Calculated properties

At the r2SCAN+rVV10 level, a sheet of CdAt2 (R-3m) (2 layers) (remark: doubtful) shows a mean electron effective mass of 0.17 m_e. At the r2SCAN meta-GGA level, a neutral vacant zinc site (next to 3 Se and 1 Te) in Cd4Zn2Se5Te (#8) (simulation box of 36 atoms) shows a mean outward shift of the defect site's first shell of neighbours of -0.061 Å and a largest shift of a host atom of 0.133 Å. At the DFT-LDA level, the (0 1 0) facet of GeSiN2O (#9) (5.6 Å thick film) (remark: doubtful: it includes the strain energy of another functional's geometry) shows a surface energy of 2.07 J/m2. At the GGA-PBEsol level, the (0001) facet of silver copper sulfide (Ag4CuS2) (#166) (7.1 Å thick film) shows a work function of 4.62 eV. According to HSE06 hybrid DFT, palladium-site platinum in Pd2In3 intermetallic (#164) (1 of 12 replaced) has a substitution energy of -0.02 eV. According to PET-MAD-S 1.6 (machine-learned potential), Cu2HfSeS2 (#11) has a transverse speed of sound in a polycrystal of 1.980 km/s and an elastic Debye temperature of 241.6 K. At the r2SCAN meta-GGA level, Ca4ZnCdSi2 (P4/mmm) shows an energy of mixing from Ca2ZnSi and Ca2CdSi in the Fm-3m structure of 0.826 meV/atom. According to DFT-LDA, an yttrium substitutional in rhombohedral Sb (#166) (with 3.12% yttrium) has a density of states within about 0.4 eV of the Fermi level of 0.263 states/eV per atom. At the DFT-LDA level, the (110) surface of MgTiZn2 (Fm-3m) (6.7 Å film) shows a density of states within about 0.2 eV of the Fermi level of 0.757 states/eV per atom. According to PET-OMat-S (machine-learned potential), lanthanum cobalt nickel phosphide (LaCoNiP2) (#119) has a formation energy of -0.98 eV/atom. At the HSE06 hybrid DFT level, the (11-20) surface of VNiGa (P-6m2) (8.1 Å film) (remark: doubtful: it includes the strain energy of another functional's geometry) shows a surface energy of 2.21 J/m2. According to GGA-PBEsol, the (1 0 0) facet of calcium cobalt phosphide (CaCo2P2) (#139) (5.7 Å thick film) has a mean distance to the nearest neighbour of 2.278 Å, a distance between the film's outermost nuclei of 4.404 Å and a shortest distance between two atoms of 2.074 Å. According to GGA-PBEsol, a thin (100)-oriented layer of BaPdSn3 intermetallic (t ≈ 10 Å, outermost Pd atoms replaced with Pt) has a work function of 3.83 eV. At the WC level, ZrCuAl (Imma) shows a density of states within about 0.4 eV of the Fermi level of 0.953 states/eV per atom. At the r2SCAN meta-GGA level, a neutral vacant nitrogen site (5-fold site) in hafnium zirconium tantalum nitride (Hf3Zr3TaN8) (#166) (supercell size: 30 atoms, reference: pure elements) shows a formation energy of 3.48 eV. According to DFT-LDA, a neutral hydrogen interstitial defect in tantalum niobium tungsten sulfide (Ta2NbWS8) (#187) (supercell size: 36 atoms, reference: pure elements) (remark: doubtful: it includes the strain energy of another functional's geometry) has a formation energy of -0.97 eV. At the mTASK level, tellurium-site bismuth (next to 3 Cd and 1 Hg) in Cd5HgSe4Te2 (#8) (1 of 6 replaced) shows a calculated widest gap near the Fermi level of 0.834 eV and a calculated gap between filled and empty levels of 0.000 eV. According to r2SCAN meta-GGA, niobium tungsten nickel germanide (NbW3Ni4Ge4) (#6) has a volume of 13.6 Å³/atom. At the DFT-LDA level, the (110) surface of RbLiO (Pnma) (9.2 Å film) shows an electron affinity of 1.46 eV. According to HSE06 hybrid DFT, the neutral titanium self-interstitial in magnesium hafnium titanium oxide (MgHfTi2O7) (#5) (simulation box of 33 atoms) has a calculated gap between filled and empty levels of 1.715 eV and a largest spin moment on one atom of 1.019 μB. According to GGA-PBEsol, the (1 0 0) facet of cerium platinum silicide (CePtSi) (#109) (10.2 Å thick film) has a work function of 3.66 eV. According to DFT-LDA, Li2CdSiSe4 (#121) has an elastic constant C44 of 16.87 GPa, a Poisson's ratio (Hill average) of 0.338, a longitudinal speed of sound in a polycrystal of 3.854 km/s, a transverse speed of sound in a polycrystal of 1.907 km/s and an elastic Debye temperature of 225.1 K. According to r2SCAN meta-GGA, Hf3ZrPd2 (P4mm) has a lattice constant a of 3.275 Å, a lattice constant c of 10.84 Å, a density of 11.98 g/cm³, a mean distance to the nearest neighbour of 2.871 Å and a shortest distance between two atoms of 2.848 Å. According to HISS, the (110) surface of HfZr4Zn5 (P4/mmm) (9.3 Å film) has a calculated band gap of 0.00 eV.